r²SCAN+rVV10 gives NbS2 in P-6m2 a layer electron affinity of 6.05 eV, a layer thickness between outermost nuclei of 3.12 Å, a layer strain when freed of 0.0 %, a layer spacing in the crystal of 6.68 Å and a shortest contact between layers of 3.55 Å.

HSE06 hybrid DFT gives N on S's site in ZrSnS3 in Pnma (site 4c at 0.01 0.25 0.89) a transition level above valence band (0/-1) of 0.02 eV and a transition level below conduction band (0/-1) of 1.51 eV.